DFT results

zinc-blende ZnSe (No. 216), nickel substitutional on zinc (NiZn), total magnetic moment 2 μB for q = 0 and 1 μB for q = -1
functional: HSE
remark: such barriers missed their lab check, and real ones can be far lower
classical barrier to electron trapping by the defect in charge state 0, from configuration-coordinate curves: 0.22 eV
electron capture barrier from Marcus theory (initial charge state 0): 0.20 eV